Within PBE+D3, GeSi3O8 (space group P312, #149) (P312 chemical order, 50% hetero-pairs) (remark: doubtful: it includes the strain energy of another functional's geometry) is found to have an energy relative to the P3 order of 0.074 meV/atom.